near-interface V_O plus N for SiO2 on Si(001) (interface model 3), 0.4 Å into the amorphous SiO2 from interface 1
functional: TASK
remark: one site in one model; the defect moves or rebonds away from this site; its rebonding leaves an atom further out short of a bond; the same calculation in HSE06 missed its lab check
trap energy E_T − E_V for the +1/0 transition, referenced to the Si valence band: 0.53 eV

N_O with added H near the a-HfO2/a-In2O3 interface, 5.5 Å into the amorphous In2O3 from interface 1
functional: HSE06 hybrid DFT
remark: one site in one model; the passivant doesn't stay bonded at the defect; this method missed its lab check
Fermi-contact term A_iso for N-14, atom of highest spin density, q = +1: 28.2 MHz

β-ZrF4(100) carrying one extra ZrF4 formula unit, reaction Zr* + 4 F* + 2 SiBr4(g) → ZrF2Br2(g) + 2 SiFBr3(g) at the added Zr atom (originally bonded to 6 F), 1.54 nm² cell
functional: RPBE//r2SCAN+rVV10
remark: r2SCAN+rVV10 missed its lab check on which materials etch
energy of the overall reaction per atom removed: -0.65 eV

SiHSi(ads) → SiH(ads) + Si(ads) on the Rh(100) surface
functional: rev-vdW-DF2
TS bond distance of the cleaving Si–Si bond: 4.09 Å
magnitude of the imaginary frequency at the transition state in the rigid-slab approximation: 129 cm⁻¹
transition-state net Bader charge of the adsorbate: 1.60 e
ΔE_ZPE‡ for the forward reaction: -0.02 eV

Cl-terminated Si(111) (one Cl per top-layer Si atom), Ru atom (in O2Ru; bonded to 2 O, and to Cl of the surface) of reacted RuO4 (split into ClO2Ru (with Cl from the slab, on Si) and 2 × O (on Si)), coverage 0.87 per nm²
functional: PBEsol ΔSCF on r2SCAN+rVV10 geometries
remark: not checked against measurements; other products may be lower; less sure, as electrons probably drifted into a level that the hole pulls down; less sure for a transition metal in a compound
Ru 3d5/2 BE shift from Ru with 4 bonded O neighbors in RuO4 vapor: -7.59 eV

Er-doped polar orthorhombic ZrO2 (Pca2₁) with Er on 6.25% of cation sites and charge-compensating vacancies on 1.56% of O sites, (001) film at -2% biaxial strain, one quasi-random Zr30Er2O63 cell, uniform polarization reversal through the tetragonal structure
functional: r2SCAN+rVV10
mean anion–cation relative displacement: 0.558 Å
Z* of an anion averaged over its travel: -2.05 e

breaking of the Si–C bond in Si(OH)F2-CH2SiH3 (model cluster for SiC or SiCO) by aqueous H3PO4, 3 further explicit waters, etchant at 1 mol/L, associative path
functional: r2SCAN-D4/SMD//B3LYP-D4
remark: this method missed its lab check
ΔG‡ at 25 °C (maximum rise in G from the reactants or any prior minimum): 145.2 kJ mol⁻¹
log10 k (Eyring, per bond, k in s⁻¹, 25 °C, 1 M etchant): -12.6

alpha-phase Al2O3 with a clean exposed (1-102) plane, ordered monolayer of the sulfonic acid C12H26O3S (R-SO3H → RSO3* + H*, R = dodecyl, H* on a surface anion), 2.74 molecules per nm², 2 per cell
functional: BEEF-vdW on rev-vdW-DF2 geometries
remark: not checked against measurements
reaction energy per molecule relative to the uncoated surface and gas-phase molecules (negative = favorable): -3.69 eV

diffusion of the Ti vacancy along the Σ11 (113)[1-10] symmetric tilt grain boundary in rock-salt TiN
functional: DFT (PBEsol)
remark: not checked against measurements; not relaxed in its magnetic state
migration barrier along [1-10]: 1.23 eV
minimum migration barrier over directions, relative to the bulk value: -2.79 eV
migration barrier in the easiest direction minus the bulk's, plus the segregation energy: -3.17 eV

amorphous Ga2O3, Ga atom (neighbours O at 1.81, 1.85, 1.88 and 1.92 Å; nearest metal Ga at 2.99 Å; 1.99 Å from the defect) at an O vacancy (charge +2; the missing O was bonded to 3 Ga; nearest metals Ga at 2.0 Å, Ga at 2.2 Å, Ga at 2.6 Å, Ga at 3.1 Å and Ga at 3.4 Å)
functional: HSE06 ΔSCF on r2SCAN geometries
remark: not checked against measurements; a learned potential made the glass; without the cell's charged background, about 0.2 eV higher per unit of positive charge
Ga 2p core-level binding energy shift relative to the Ga average in the defect-free film: 0.69 eV

4H-SiC in P63mc, Nb on Si's site, 4H polytype, charge 0, spin 1/2, on the quasi-cubic site of Si, about C1 symmetry, nucleus: Si with 4 C at 1.85 to 1.89 Å, 3.16 Å from the atom with the most spin
functional: r2SCAN on HSE06 geometries
remark: not fully relaxed
integrated spin magnetization in the atom's Voronoi volume: 0.017 electrons

elementary step Co(CH2CHCH2)(CO)3* + * → Co(CO)3* + CH2CHCH2* on Co(0001)
functional: r2SCAN+rVV10//rev-vdW-DF2
remark: this method puts whole depositions too far uphill; a ligand is bound by another atom than usual; its magnetic state may differ from rev-vdW-DF2's
energy of reaction with all species adsorbed separately: -0.93 eV